At the HSE06 on r²SCAN+rVV10 geometries level, O-deficient, Gd-doped monoclinic Hf0.75Zr0.25O2 (P21/c), 6.25% of cation sites holding Gd and 1.56% of O sites empty for charge neutrality (stress-free, Hf23Zr7Gd2O63 SQS supercell, one configuration) (remark: not checked against measurements; 4f levels left out) shows a highest occupied state relative to that of the ferroelectric Pca2_1 phase (anion alignment) of 0.05 eV and a conduction-band-minimum shift from the polar Pca21 phase's value, anion-aligned of 0.46 eV.
At the HSE06 on r²SCAN+rVV10 geometries level, the P21/c monoclinic phase of Hf0.5Zr0.5O2 with Y dopants on 12.5% of cation sites and W co-dopants on 6.25% (stress-free, Hf13Zr13Y4W2O64 SQS supercell, one configuration) (remark: not checked against measurements) shows a highest occupied state relative to that of the ferroelectric Pca2_1 phase (anion alignment) of 0.03 eV and a conduction-band-minimum shift from the polar Pca21 phase's value, anion-aligned of 0.06 eV.
According to HSE06 on r²SCAN+rVV10 geometries, Tm-doped tetragonal (P42/nmc) HfO2 with Tm on 12.5% of cation sites and compensating vacancies on 3.12% of O sites (stress-free, Hf28Tm4O62 SQS supercell, one configuration) (remark: not checked against measurements; the tetragonal cell is distorted, and is tetragonal only on average; 4f levels left out) has a highest occupied state relative to that of the ferroelectric Pca2_1 phase (anion alignment) of -0.11 eV and a conduction-band-minimum shift from the polar Pca21 phase's value, anion-aligned of 0.44 eV.
According to HSE06 on r²SCAN+rVV10 geometries, non-polar orthorhombic Hf0.5Zr0.5O2 (space group Pbcn) co-doped with 12.5 cat.% Sc and 6.25 cat.% W (stress-free, Hf13Zr13Sc4W2O64 SQS supercell, one configuration) (remark: not checked against measurements) has a highest occupied state relative to that of the ferroelectric Pca2_1 phase (anion alignment) of -0.30 eV and a conduction-band-minimum shift from the polar Pca21 phase's value, anion-aligned of 0.24 eV.
According to HSE06 on r²SCAN+rVV10 geometries, monoclinic (P21/c) Hf0.5Zr0.5O2 with Ca on 3.12% of the cation sites and Ta on 6.25% of the cation sites (stress-free, one quasi-random Zr15Hf14Ta2CaO64 cell) (remark: not checked against measurements) has a highest occupied state relative to that of the ferroelectric Pca2_1 phase (anion alignment) of -0.01 eV and a conduction-band-minimum shift from the polar Pca21 phase's value, anion-aligned of -0.08 eV.
At the HSE06 on r²SCAN+rVV10 geometries level, antipolar orthorhombic HfO2 (space group 61, Pbca) with La occupying 12.5% of cation sites and compensating vacancies on 3.12% of O sites, dopant layers filling adjacent cation planes in turn along the polar phase's b axis (fully relaxed Hf28La4O62 supercell) (remark: not checked against measurements) shows a highest occupied state relative to that of the ferroelectric Pca2_1 phase (anion alignment) of 0.02 eV and a conduction-band-minimum shift from the polar Pca21 phase's value, anion-aligned of -0.05 eV.
At the HSE06 on r²SCAN+rVV10 geometries level, antipolar Pbca ZrO2 co-doped with 3.12% Al on the cation sublattice and 1.56% H on the anion sublattice (stress-free, Zr31AlO63H SQS supercell, one configuration) (remark: not checked against measurements) shows a highest occupied state relative to that of the ferroelectric Pca2_1 phase (anion alignment) of -0.06 eV and a conduction-band-minimum shift from the polar Pca21 phase's value, anion-aligned of -0.05 eV.
According to HSE06 on r²SCAN+rVV10 geometries, the P21/c monoclinic phase of ZrO2 with Ca dopants on 6.25% of cation sites and Nb co-dopants on 12.5% (stress-free, Zr26Nb4Ca2O64 SQS supercell, one configuration) (remark: not checked against measurements) has a highest occupied state relative to that of the ferroelectric Pca2_1 phase (anion alignment) of -0.05 eV and a conduction-band-minimum shift from the polar Pca21 phase's value, anion-aligned of -0.05 eV.
At the HSE06 on r²SCAN+rVV10 geometries level, tetragonal (P42/nmc) HfO2 with La on 6.25% of the cation sites and compensating vacancies on 1.56% of the O sites, with the dopants filling adjacent cation planes in turn, normal to the polar phase's b axis (stress-free, Hf30La2O63 cell) (remark: not checked against measurements; the tetragonal cell is distorted, and is tetragonal only on average) shows a highest occupied state relative to that of the ferroelectric Pca2_1 phase (anion alignment) of 0.05 eV and a conduction-band-minimum shift from the polar Pca21 phase's value, anion-aligned of 0.74 eV.
At the HSE06 on r²SCAN+rVV10 geometries level, antipolar Pbca ZrO2 co-doped with 3.12% Al on the cation sublattice and 1.56% Cl on the anion sublattice (stress-free, Zr31AlO63Cl SQS supercell, one configuration) (remark: not checked against measurements) shows a highest occupied state relative to that of the ferroelectric Pca2_1 phase (anion alignment) of 0.17 eV and a conduction-band-minimum shift from the polar Pca21 phase's value, anion-aligned of -0.17 eV.
According to HSE06 on r²SCAN+rVV10 geometries, the P21/c monoclinic phase of HfO2 with Al dopants on 6.25% of cation sites and Mo co-dopants on 3.12% (stress-free, Hf29Al2MoO64 SQS supercell, one configuration) (remark: not checked against measurements) has a highest occupied state relative to that of the ferroelectric Pca2_1 phase (anion alignment) of 0.07 eV and a conduction-band-minimum shift from the polar Pca21 phase's value, anion-aligned of -0.09 eV.
At the HSE06 on r²SCAN+rVV10 geometries level, the P21/c monoclinic phase of ZrO2 with Ca dopants on 6.25% of cation sites and Ta co-dopants on 12.5% (stress-free, Zr26Ta4Ca2O64 SQS supercell, one configuration) (remark: not checked against measurements) shows a highest occupied state relative to that of the ferroelectric Pca2_1 phase (anion alignment) of -0.05 eV and a conduction-band-minimum shift from the polar Pca21 phase's value, anion-aligned of -0.14 eV.